ordered Mg0.5Zn0.5Ga2O4 [F-43m] | PBEsol | density: 5.648 g/cm³ | mean distance to the nearest neighbour: 1.979 Å | lattice constant a: 8.359 Å | mean distance from Zn to its 4 nearest neighbours: 1.974 Å | mean distance from Mg to its 4 nearest neighbours: 1.971 Å
As2Ga3In2N3 [C2] | PBEsol | density: 6.218 g/cm³ | mean distance to the nearest neighbour: 2.102 Å | lattice constant a: 11.37 Å | lattice constant b: 5.195 Å | lattice constant c: 7.905 Å | β of the conventional cell: 133.8 °
AgCl4Cu3 [P-43m] | PBE | density: 4.213 g/cm³ | mean distance to the nearest neighbour: 2.391 Å | lattice constant a: 5.578 Å | mean distance from Cu to its 4 nearest neighbours: 2.363 Å | mean distance from Ag to its 4 nearest neighbours: 2.589 Å
Ca4TeSe3 [Pm-3m] | PBEsol | density: 4.044 g/cm³ | mean distance to the nearest neighbour: 2.998 Å | lattice constant a: 5.995 Å | mean distance from Te to its 6 nearest neighbours: 2.998 Å | mean distance from Se to its 6 nearest neighbours: 2.998 Å